Calculated properties

* am-InGaZnO4, O atom (bonded to 1 In, 1 Ga and 2 Zn; 2.77 Å from the defect) at an O vacancy holding one H (charge +1; as H on metal; the missing O was bonded to 1 In, 1 Ga and 2 Zn; nearest metals Ga at 1.9 Å, Zn at 2.3 Å, Zn at 2.4 Å, In at 2.5 Å and Zn at 3.2 Å): DFT-r2SCAN (remark: not checked against measurements; a learned potential made the glass; without the cell's charged background, about 0.2 eV higher per unit of positive charge; with the core hole its sign may differ) O 1s XPS binding energy shift (initial-state approximation) referenced to the mean of all O sites in the defect-free film 0.65 eV, initial-state ΔBE(O 1s) vs. the same atom without the defect -0.01 eV